Calculated properties

MACE-MPA-0 (machine-learned potential) predicts that SrTi3O7 in P2_1/m (-1% uniaxial strain along [100]) has a ΔE vs. the undeformed cell of 0.422 meV/atom and a uniaxial normal stress (compression negative) of -1.082 GPa.
PET-OMat-S (machine-learned potential) gives Ti3Nb in Pmmn (+1.5% shear strain between [100] and [010]) a ΔE vs. the undeformed cell of 0.284 meV/atom and a σ_shear of 0.330 GPa.